Calculated properties

HfSiO4 (hafnium silicate) in No. 141, Ti replacing Hf adjacent to N replacing O (Ti_Hf–N_O), charge -1, atom: Hf with 7 O at 2.10 to 2.30 Å and 1 N at 2.25 Å, 2.2 Å from the defect
functional: PBEsol ΔSCF on r2SCAN geometries
remark: such values missed their lab check, which had only other elements; the frozen core may make Hf's shifts 10 to 20% too large
core-level Hf 4f binding-energy shift (relative to the perfect crystal): -0.58 eV